{"compound": "InGaZnO4 in a low-density amorphous state at 4.75 g/cm³", "system": "O atom (bonded to 2 In, 1 Ga and 1 Zn at 1.90 to 2.32 Å), defect-free, quenched sample 7", "method": "r²SCAN", "remark": "such values missed their lab check; a learned potential made the glass", "oxygen-17 quadrupolar coupling C_Q [MHz]": -2.34, "ηQ": 0.47}